{"compound": "Ni4AlSi3(011) surface", "space_group": "Pm, #6", "system": "NM calculation", "method": "r2SCAN", "specific surface energy [J m⁻²]": 1.74}